Calculated properties

Task: estimate the r²SCAN result for vanadium replacing Ti (8-fold site) in Ti5Ge3 (space group P63/mcm) (1 out of 20).
Answer: electronic DOS in a window of about ±0.4 eV centered on the Fermi energy 0.672 states/eV per atom

Task: estimate the HSE06 result for a neutral Al vacancy (3-fold site) in GdAl3C3 (space group P63/mmc) (42-atom cell).
Answer: electronic DOS in a window of about ±0.4 eV centered on the Fermi energy 0.107 states/eV per atom, spin polarisation near the Fermi level 53.46 %, total spin moment per cell 39.06 Bohr magnetons and maximum spin magnetic moment on a single atom 6.989 Bohr magnetons